Simulation summary

According to DFT-r2SCAN, Sr₄In₂Au₆Sn₇Ge (I-42m) (remark: doubtful: the cell and its end members may not have kept one structure) has a mixing enthalpy with respect to P-4m2 Sr₂InAu₃Sn₄ and P-4m2 Sr₂InAu₃Ge₄ of 9.973 meV per atom.